First-principles data

Formula & Space group & Functional & Wavelength (dip in reflectance) [nm] & Reflectance (dip in reflectance) [%] \\
\hline
rhombohedral Zr₃N₂ & R3̄c & r2SCAN & 530 & 38 \\
tetragonal Al₂Zn₂Ba & I4/mmm & r2SCAN & 480 & 51 \\
tetragonal CuNi₃Sr₂As₄ & P4̄m2 & r2SCAN & 480 & 22 \\
tetragonal SnMoNb₂ & P4₂/mmc & r2SCAN & 600 & 55 \\
tetragonal RuMgBaP & P4/nmm & r2SCAN+rVV10 & 460 & 35 \\
hexagonal SnGaTi₄C₂ & P6̄m2 & r2SCAN & 450 & 43 \\
cubic GaAuMg & F4̄3m & r2SCAN & 400 & 19 \\
rhombohedral Pd₆Sr₂BP & R3̄m & r2SCAN & 450 & 38 \\
Ca3Al8 & Immm & r2SCAN & 610 & 55 \\
tetragonal In₄CuPt & P4/mmm & r2SCAN & 550 & 60 \\
BaAgSe2 & P4/mmm & r2SCAN+rVV10 & 470 & 11 \\
trigonal GaIn₂Ca₃ & P3̄m1 & r2SCAN & 490 & 47 \\
hexagonal TiHf₅ & P6̄2m & r2SCAN & 670 & 55 \\
Y3NiRh2In3 & P-62m & r2SCAN & 650 & 48 \\
rhombohedral Al₁₅Mg₂Ba₂ & R3̄m & r2SCAN & 560 & 76 \\
orthorhombic Sc₃PS₂ & Immm & r2SCAN & 570 & 12 \\